Q: What does r²SCAN-D4//ωB97X-D3(BJ) give for the gas-phase ion-pair formation e⁻ + BF3(OMe2) → BF3⁻ + Me2O⁺ + e⁻ (remark: not checked against measurements)?
A: The thermochemical threshold energy at 0 K is 10.46 eV.

Task: estimate the CCSD(T)//ωB97X-D3(BJ) result for the gas-phase dissociative electron attachment e⁻ + NiHI → NiI⁻ + H (remark: not checked against measurements; a ground state's spin is unsure).
Answer: thermochemical threshold energy at 0 K 0.79 eV

Q: What does r²SCAN-D4//ωB97X-D3(BJ) give for the gas-phase dissociative electron attachment e⁻ + GaMe2(NHMe) → GaMe(NHMe)⁻ + CH3 (remark: not checked against measurements)?
A: The thermochemical threshold energy at 0 K is 1.89 eV.

Task: estimate the ωB97M-V//ωB97X-D3(BJ) result for the gas-phase dissociative electron attachment e⁻ + MoMe3 → MoMe2⁻ + CH3 (remark: not checked against measurements; a ground state's spin is unsure).
Answer: thermochemical threshold energy at 0 K 1.98 eV